First-principles data

compound & space group & method & result \\
\hline
Mn$_2$TiV & P4/mmm & r²SCAN & electrons per atom (filled shells, Ti 3d) 3.0; band centre from the Fermi level (filled shells, Ti 3d) -1.77 eV; electrons per atom (filled shells, V 3d) 3.9; band centre from the Fermi level (filled shells, V 3d) -1.99 eV; electrons per atom (filled shells, Mn 3d) 5.9; band centre from the Fermi level (filled shells, Mn 3d) -2.18 eV \\
GeTe$_5$Zr$_4$ & C2/m & r²SCAN+rVV10 & electrons per atom (filled shells, Zr 4d) 3.0; band centre from the Fermi level (filled shells, Zr 4d) -2.74 eV; electrons per atom (filled shells, Ge 4s) 1.4; band centre from the Fermi level (filled shells, Ge 4s) -9.10 eV; electrons per atom (filled shells, Ge 4p) 3.1; band centre from the Fermi level (filled shells, Ge 4p) -2.86 eV \\
Al$_3$Pd$_4$Sc & R$\bar{3}$m & r²SCAN & electrons per atom (filled shells, Sc 3d) 1.7; band centre from the Fermi level (filled shells, Sc 3d) -3.04 eV; electrons per atom (filled shells, Pd 4d) 9.3; band centre from the Fermi level (filled shells, Pd 4d) -3.99 eV; electrons per atom (filled shells, Al 3p) 2.3; band centre from the Fermi level (filled shells, Al 3p) -3.86 eV \\
C$_{11}$H$_{16}$N$_4$O & P$\bar{1}$ & r²SCAN+rVV10 & electrons per atom (filled shells, N 2p) 3.2; band centre from the valence band top (filled shells, N 2p) -4.59 eV \\
TiKBr3 & No. 1 & r²SCAN+U+rVV10 & electrons per atom (filled shells, K 3p) 6.0; band centre from the valence band top (filled shells, K 3p) -14.28 eV; electrons per atom (filled shells, Ti 3d) 2.7; band centre from the valence band top (filled shells, Ti 3d) -1.32 eV; electrons per atom (filled shells, Br 4p) 5.6; band centre from the valence band top (filled shells, Br 4p) -3.60 eV \\
CoGe$_2$In$_3$Y$_3$ & P$\bar{6}$2m & r²SCAN & electrons per atom (filled shells, In 5p) 2.2; band centre from the Fermi level (filled shells, In 5p) -3.50 eV; electrons per atom (filled shells, Ge 4s) 1.3; band centre from the Fermi level (filled shells, Ge 4s) -9.06 eV; electrons per atom (filled shells, Ge 4p) 3.1; band centre from the Fermi level (filled shells, Ge 4p) -2.99 eV \\
BiSSc$_2$ & R$\bar{3}$m & r²SCAN & electrons per atom (filled shells, S 3p) 4.8; band centre from the Fermi level (filled shells, S 3p) -5.47 eV \\
Cu$_5$Ti$_3$ & Fmmm & r²SCAN & electrons per atom (filled shells, Ti 3d) 3.0; band centre from the Fermi level (filled shells, Ti 3d) -1.79 eV; electrons per atom (filled shells, Cu 3d) 9.7; band centre from the Fermi level (filled shells, Cu 3d) -3.41 eV \\